First-principles data

Formula  Symmetry  System  Method  Remark  Result
In<sub>3</sub>AlN<sub>4</sub>  Cm, No. 8  -  r²SCAN  signs depend on the cell's orientation  electronic contribution to the Pockels coefficient r<sub>21</sub> -1.75 pm/V; electronic contribution to the Pockels coefficient r<sub>33</sub> -2.08 pm/V; electronic contribution to the Pockels coefficient r<sub>23</sub> -1.85 pm/V; electronic contribution to the Pockels coefficient r<sub>62</sub> -1.69 pm/V; electronic contribution to the Pockels coefficient r<sub>13</sub> 1.12 pm/V; electronic contribution to the Pockels coefficient r<sub>42</sub> -1.82 pm/V
BaCa2F6  C2/m  -  r²SCAN  -  c<sub>v</sub> at 298 K 0.604 J/(g K)
Cs2HgPdCl6  I4/mmm  electrons  HSE06+SOC  -  thermopower at 900 K for a doping level of 1e+18 cm⁻³ -704 uV/K; thermopower at 900 K for a doping level of 1e+19 cm⁻³ -505 uV/K; thermopower at 900 K for a doping level of 1e+20 cm⁻³ -309 uV/K; thermopower at 900 K for a doping level of 1e+21 cm⁻³ -129 uV/K
Be2SiO4  R-3  at 600 K  r²SCAN  -  single-grain lattice thermal conductivity κ<sub>l</sub> (a axis, 100 nm grain) 11 W/m·K; lattice thermal conductivity along the b axis within a single 100 nm grain 11 W/m·K; c-axis κ<sub>ph</sub> within one 100 nm crystallite 20 W/m·K
Sm<sub>3</sub>AgSiS<sub>7</sub>  P6<sub>3</sub>, No. 173  temp. 600 K  r²SCAN  -  50% thermal conductivity accumulation frequency at 100 nm grain size 46 cm^-1; 90% thermal conductivity accumulation frequency at 100 nm grain size 105 cm^-1
TaNiTe<sub>5</sub>  Cmcm, No. 63  -  HSE06+SOC  -  S (undoped, 300 K) -1 uV/K; S (undoped, 600 K) -2 uV/K; S (undoped, 900 K) -4 uV/K
RhNb<sub>3</sub>(PO<sub>4</sub>)<sub>6</sub>  R3, No. 146  p-type transport  r2SCAN+SOC  The undoped crystal's own electrons and holes change the coefficient by 10 μV/K or more up to 10¹⁸ per cm³ at 900 K, and the second set's often at heavier doping and lower temperature too. Those values hang on the gap, and on giving electrons and holes the same relaxation time. r2SCAN usually makes a gap too narrow. HSE06 gives these bands a gap of 3.23 eV; The holes are so heavy that they may hop rather than move in bands, which the calculation assumes  thermopower at 300 K for a doping level of 1e+18 cm⁻³ 722 uV/K; thermopower at 300 K for a doping level of 1e+19 cm⁻³ 524 uV/K; thermopower at 300 K for a doping level of 1e+20 cm⁻³ 324 uV/K; thermopower at 300 K for a doping level of 1e+21 cm⁻³ 105 uV/K
AgGeSbO<sub>5</sub>  C2/c, No. 15  electrons as charge carriers  HSE06+SOC  -  thermopower at 600 K for a doping level of 1e+18 cm⁻³ -436 uV/K; thermopower at 600 K for a doping level of 1e+19 cm⁻³ -243 uV/K; thermopower at 600 K for a doping level of 1e+20 cm⁻³ -87 uV/K